r2SCAN predicts that a crystalline Mo$_3$Cr/HfO$_2$ gate stack (remark: a learned potential made the glass; this method failed its lab check) has an eWF of 4.155 eV.
a dielectric-dependent hybrid + spin-orbit coupling predicts that the β-Ga$_2$O$_3$–β-(In$_x$Ga$_{1-x}$)$_2$O$_3$ (x = 0.125) heterointerface, pseudomorphic on β-In$_{0.25}$Ga$_{1.75}$O$_3$(001) has a CBO (β-In$_{0.25}$Ga$_{1.75}$O$_3$ − β-Ga$_2$O$_3$) of -0.106 eV, a computed bandgap of β-Ga$_2$O$_3$ of 4.800 eV and a computed bandgap of β-In$_{0.25}$Ga$_{1.75}$O$_3$ of 4.739 eV.
r²SCAN+rVV10 gives Au (111) [Fm$\bar{3}$m] grown on PtSn$_2$ (111) [Fm$\bar{3}$m] a work per unit area to separate the interface into two free surfaces of 1.73 J m-2, a minimum distance across the interface d$_{min}$ of 2.59 Å and a contact potential difference of 0.87 eV.
dielectric-dependent PBE0 gives amorphous Si0.8Ga0.2O1.38N0.35 on Ga2AsSb (remark: a learned potential made the glass; this method failed its lab check) a computed band-gap energy of the gate insulator of 6.789 eV.
r2SCAN gives a Nb$_3$Al/Al$_2$O$_3$ gate stack (remark: a learned potential made the glass; this method failed a lab check: effective work function on HfO₂) an eWF of 3.917 eV.
r²SCAN+rVV10 with HSE06 band edges predicts that P63/mmc Zr(10-10) on 4H SiC(11-20) (remark: this method failed a lab check: a barrier's change between two metals on one substrate) has an n-type SBH of 1.55 eV and a p-type SBH of 1.59 eV.
r²SCAN+rVV10 with HSE06 band edges predicts that an Al$_5$C$_3$N (0001) [P6$_3$/mmc]/Cu$_2$O (111) [Pn$\bar{3}$m] stack has a VBO (Al$_5$C$_3$N − Cu$_2$O) of -0.26 eV and a CBO (Al$_5$C$_3$N − Cu$_2$O) of 0.09 eV.
dielectric-dependent PBE0 predicts that TaYO$_4$ deposited on WSe$_2$ monolayer (remark: a learned potential made the glass; this method failed its lab check) has a computed band-gap energy of the gate insulator of 5.933 eV.
HSE06 gives substitutional Mo on the Co site at the CoSi$_2$(001)/Si(001) interface with a half-filled Co layer (1.69×10¹⁴ cm⁻²) (remark: another sort of site lies lower; the contact is strongly strained; a lone dopant may differ; an idealized interface; the same calculation in r2SCAN failed its lab check) an energy change on moving the impurity from the main interface site to the Co site in the first atomic layer of CoSi$_2$ of 0.00 eV, a ΔE (interface interstitial minus main interface site) of -1.47 eV and an E$_{rel}$ (Co site, CoSi$_2$ interior, main interface site = 0) of 0.44 eV.
r²SCAN+rVV10 gives P-421c Pd4S(100) on Fm-3m ZrO2(110) a minimum distance across the interface d$_{min}$ of 2.09 Å and an interface dipole barrier of 1.13 eV.
r2SCAN gives Ga substituting for Si at the CoSi$_2$(001)/Si(001) interface with a half monolayer of Co (1.69×10¹⁴ cm⁻²) (remark: an idealized interface; this method failed its lab check) a Δφ$_{Bn}$, doped minus clean interface of 0.05 eV.
r²SCAN+rVV10 predicts that NiAl(110) on Hf-ended SrHfO3(010) (orthorhombic perovskite structure) (remark: this method failed a lab check: a work of adhesion's change between two substrates) has a reversible work per unit area to separate the interface into two free surfaces of 1.31 J m-2, a work of adhesion (limited to the metal's work of cohesion) of 1.31 J m-2 and a wetting angle of 110 degrees.
r2SCAN predicts that PdIn in contact with ZnTe (001) has an areal energy density of the interface of 0.76 J m-2.
r²SCAN with hybrid band edges predicts that Si$_x$Zr$_{1-x}$O$_2$ (x = 0.9) deposited on 4H-SiC (remark: a learned potential made the glass; this method failed a lab check: barrier for electrons) has a CBO (Si$_{0.9}$Zr$_{0.1}$O$_2$ − 4H-SiC) of 2.698 eV.
r²SCAN+rVV10 with HSE06 band edges predicts that RbIO$_3$ (11$\bar{2}$0) [R3m] covered by Ni$_3$S$_2$ (01$\bar{1}$2) [R32] (remark: this method failed a lab check: a barrier's change between two metals on one substrate) has an n-type SBH of 1.08 eV and a p-type SBH of 2.51 eV.
r²SCAN+rVV10 gives CaF$_2$ (110) [Fm$\bar{3}$m] grown on Pt (110) [Fm$\bar{3}$m] (remark: an idealized interface; this method failed its lab check) an inverse interface capacitance 1/C$_i$ (ions relaxed) of -0.8 m²/F and a relaxed-ion equivalent oxide thickness change ΔEOT of -0.3 Å.
r²SCAN+rVV10 gives Zr (0001) [P6$_3$/mmc] grown on MgAl$_2$Se$_4$ (0001) [R$\bar{3}$m] a minimum distance across the interface d$_{min}$ of 2.70 Å and an interface dipole barrier of 0.84 eV.
r2SCAN gives HfSi in contact with Si (111), with Se segregated at the interface an areal energy density of the interface of 0.85 J m-2.
HSE06 predicts that Cl_i at the NiSi(001)/Si(001) interface (1.12×10¹⁴ cm⁻²) (remark: another sort of site lies lower; the contact is strongly strained; an idealized interface; the same calculation in r2SCAN failed its lab check) has an E$_{seg}$ (from bulk Si) of -2.90 eV, a segregation energy from bulk NiSi of -5.09 eV and an E(impurity in NiSi) − E(impurity in Si) of 2.19 eV.
r²SCAN+rVV10 predicts that Ba$_3$SnO (110) [Pm$\bar{3}$m] grown on CdSe (110) [F$\bar{4}$3m] (remark: this method failed a lab check: work of separation) has a work per unit area to separate the interface into two free surfaces of 1.22 J m-2.
r²SCAN+rVV10 predicts that R-3m ScAlCO(01-12) on Fm-3m NaH(100) has a work per unit area to separate the interface into two free surfaces of 0.97 J m-2, a minimum distance across the interface d$_{min}$ of 1.76 Å and an interface dipole barrier of 1.12 eV.
r²SCAN+rVV10 gives an AlSb (110) [F$\bar{4}$3m]/CdSe (110) [F$\bar{4}$3m] stack a VBO (AlSb − CdSe) of 1.15 eV.
r²SCAN+rVV10 gives TaS$_3$ (10$\bar{1}$) [P2$_1$/m] grown on Ba$_2$ZnSb$_2$ (010) [Ibam] (remark: this method failed a lab check: work of separation) a work per unit area to separate the interface into two free surfaces of 0.58 J m-2.
r²SCAN+rVV10 predicts that P-3m1 CaMg2N2(0001) on Fdd2 Ba3P4(100) has a work per unit area to separate the interface into two free surfaces of 0.90 J m-2, a minimum distance across the interface d$_{min}$ of 1.84 Å and an interface dipole barrier of -0.58 eV.
r2SCAN predicts that LuB$_2$ in contact with AlSb (001) has an areal energy density of the interface of 1.24 J m-2.
r²SCAN with hybrid band edges gives amorphous Ga2Mg2O5 on GaN (remark: a learned potential made the glass) a VBO (GaN − Ga$_2$Mg$_2$O$_5$) of 1.547 eV.
r²SCAN+rVV10 gives Au (111) [Fm$\bar{3}$m] grown on MgTe (10$\bar{1}$0) [P6$_3$mc] (remark: this method failed a lab check: work of separation) a work per unit area to separate the interface into two free surfaces of 0.97 J m-2.
r²SCAN+rVV10 gives TiAl$_3$ (112) [I4/mmm] grown on BaPdS$_2$ (010) [Cmcm] a minimum distance across the interface d$_{min}$ of 2.32 Å and an interface dipole barrier of 1.09 eV.
r²SCAN+rVV10 with HSE06 band edges predicts that BiFeO$_3$ (11$\bar{2}$0) [R3c] covered by YPt$_3$ (110) [Pm$\bar{3}$m] (remark: this method failed a lab check: a barrier's change between two metals on one substrate) has an n-type SBH of 1.26 eV and a p-type SBH of 2.12 eV.
r2SCAN predicts that Cr$_3$Si in contact with ZnO (0001) has an areal energy density of the interface of 0.88 J m-2.
r²SCAN+rVV10 with HSE06 band edges gives TmNiSb (110) [F$\bar{4}$3m] covered by NdSe (100) [Fm$\bar{3}$m] (remark: this method failed a lab check: a barrier's change between two metals on one substrate; 4f levels left out) an n-type SBH of 0.41 eV and a p-type SBH of -0.03 eV.
r²SCAN+rVV10 with HSE06 band edges gives a Ca$_3$PN (110) [Pm$\bar{3}$m]/CaF$_2$ (110) [Fm$\bar{3}$m] stack a VBO (Ca$_3$PN − CaF$_2$) of 6.94 eV and a CBO (Ca$_3$PN − CaF$_2$) of -0.94 eV.